Simulation summary

a-InGaZnO4 cooled at a rate of 3 × 10¹² K/s, In atom (bonded to 5 O; to 4 O without the defect; 3.47 Å from the defect) at an O vacancy (charge 0; the missing O was bonded to 3 Ga; nearest metals Ga at 1.7 Å, Ga at 1.9 Å, Ga at 2.4 Å, Ga at 2.8 Å and Zn at 3.3 Å)
functional: r2SCAN meta-GGA
remark: not checked against measurements; a learned potential made the glass; with the core hole its sign may differ
initial-state In 1s binding-energy shift (relative to its element's mean in the defect-free film): 0.21 eV
initial-state In 1s binding-energy shift (relative to the same atom without the defect): -0.46 eV